We ran r2SCAN+rVV10 on the band of the O-H stretch of weakly hydrogen-bonded OH bonded to Si (the higher in wavenumber of 2 such; 3 modes per cell) at the reacting site before the step O-H* + SiMe3Cl → O-SiMe2Cl* + CH4 on α-cristobalite SiO2(101) with 4.9 single silanols per nm² (1.6 nm² cell) and found that its mean internuclear distance r of the bonds taking part in the stretch is 0.964 Å, its bond-projected interatomic force constant in Cartesian coordinates is 48.9 eV/Å² and its H···O H-bond distance is 2.55 Å.